Calculated properties

H_i defect in amorphous In-Ga-Zn oxide, cation ratio In:Ga:Zn = 2:1:2, mean across samples by HSE06 + transition-state theory with r2SCAN prefactors (remark: a learned potential made the glass; the activation energy is too high, to judge by measurements) => activation energy of the defect's diffusivity at charge +1, 100 to 400 °C 1.27 eV